K2PtS2 in Immm, orthorhombic was studied in DFT-PBE, where its formation energy equals -0.97 eV/atom.